Calculations on the Fe-N pair (Fe_Ga–Nᵢ) in wurtzite GaN (charge +1, spin 5/2, about C1 symmetry, nucleus: Ga with 4 N at 1.94 to 1.95 Å, 3.16 Å from the atom with the most spin) with DD-PBE0 on HSE06 geometries (remark: a state with opposed spins is lower; not HSE06's ground state; the isotropic part lacks core polarization) yield an isotropic ⁶⁹Ga hyperfine coupling a of 6.59 MHz and an axial ⁶⁹Ga hyperfine coupling b (A∥ = a + 2b) of 0.96 MHz.